According to MACE-MPA-0 (machine-learned potential), La2Sc4Bi2S [Cm] (remark: without LO-TO splitting) has a highest zone-center phonon of 285 cm-1. According to HSE06, PtCoMnMg [F-43m] (remark: without LO-TO splitting) has a highest zone-center phonon of 288 cm-1. At the MACE-MPA-0 (machine-learned potential) level, AgCu2I4 [P-42m] (remark: without LO-TO splitting) shows a highest zone-center phonon of 140 cm-1. According to MACE-MPA-0 (machine-learned potential), TaIr6Ni2 [C2/m] (remark: without LO-TO splitting) has a highest zone-center phonon of 184 cm-1. At the r2SCAN level, MgK2Rb2P2 [R-3m] (remark: without LO-TO splitting) shows a highest zone-center phonon of 478 cm-1. According to rVV10, BaSrTl4Te4 [P2/m] (remark: without LO-TO splitting) has a highest zone-center phonon of 116 cm-1. At the MACE-MPA-0 (machine-learned potential) level, Ni2PtGe [I-4m2] (remark: without LO-TO splitting) shows a highest zone-center phonon of 214 cm-1. At the PET-OMat-S (machine-learned potential) level, HgMn3S4 [Pmm2] (remark: not the ground state; without LO-TO splitting) shows a highest zone-center phonon of 291 cm-1. According to SevenNet-l3i5 (machine-learned potential), ScGa2AlN4 [I-4] (remark: without LO-TO splitting) has a highest zone-center phonon of 647 cm-1. According to EAM (force field), Mg2CuAl [P63/mmc] (remark: without LO-TO splitting) has a highest zone-center phonon of 306 cm-1. At the PBEsol level, Cd3ZnS2Te2 [R3m] (remark: without LO-TO splitting) shows a highest zone-center phonon of 304 cm-1. According to SevenNet-0 (machine-learned potential), Na2NbVS4 [P-6m2] (remark: without LO-TO splitting) has a highest zone-center phonon of 388 cm-1. At the SevenNet-l3i5+D3(BJ) (machine-learned potential) level, La6SiC2I6 [C2/m] (remark: without LO-TO splitting) shows a highest zone-center phonon of 295 cm-1. At the PET-OMat-S (machine-learned potential) level, Sn4CuPd2Co [P3m1] (remark: without LO-TO splitting) shows a highest zone-center phonon of 223 cm-1. According to MACE-MPA-0 (machine-learned potential), Ba3CaGe2O9 [P-3m1] (remark: without LO-TO splitting) has a highest zone-center phonon of 668 cm-1. At the EAM (force field) level, Fe6CoW [Fmmm] (remark: doubtful: it relaxed to a cell whose proportions differ from the given one's by over 8%; without LO-TO splitting) shows a highest zone-center phonon of 288 cm-1. At the MACE-MPA-0 (machine-learned potential) level, PbCdTe2 [P3m1] (remark: without LO-TO splitting) shows a highest zone-center phonon of 122 cm-1. According to MACE-MPA-0 (machine-learned potential), Al6O [R-3m] (remark: without LO-TO splitting) has a highest zone-center phonon of 624 cm-1. According to HSE06+D3(BJ), C18H10F3NO6S4 [P-1] (at 1 GPa) (remark: doubtful: the cell isn't fully relaxed; without LO-TO splitting) has a highest zone-center phonon of 3247 cm-1. According to PET-OMat-S (machine-learned potential), ZnAgAs [P6_3mc] (remark: without LO-TO splitting) has a highest zone-center phonon of 214 cm-1. At the EAM (force field) level, Cu2Au7 [P-31m] (remark: without LO-TO splitting) shows a highest zone-center phonon of 163 cm-1. At the r2SCAN level, Nb5Pt [C2/m] (remark: without LO-TO splitting) shows a highest zone-center phonon of 244 cm-1. At the rVV10 level, C16H10O4S10 [P-1] (remark: without LO-TO splitting) shows a highest zone-center phonon of 3093 cm-1. According to HSEsol, Pt3Ta [I4/mmm] (remark: without LO-TO splitting) has a highest zone-center phonon of 192 cm-1.